First-principles data

(2×1) Ge(100) with one fluorine atom chemisorbed on each atom of the surface dimers, etch step (*Ge)GeF3 + H2O(g) → *GeH + GeF3(OH)(g) (H2O breaking the last Ge-Ge back bond; once the site has reacted with 2 F2), 1.28 nm² surface cell | r²SCAN+rVV10 (remark: may include the relief of strain in an etched pit; other bonds change too) | equilibrium length of the product's new Ge-H bond: 1.52 Å